rev-vdW-DF2 run on SiIN(CH3)2 adsorbed on Si-terminated TiSi(210) (axes b < c < a) finished: Si-I bond length of the adsorbed species = 2.77 Å